{"compound": "Al₅As₇In₂", "space_group": "I4̄m2, no. 119", "system": "ε_biax = +1.5% in the (110) plane", "method": "PET-MAD-S 1.6 (machine-learned potential)", "E_strain [meV per atom]": 2.973, "average in-plane stress (tensile positive) [GPa]": 1.327}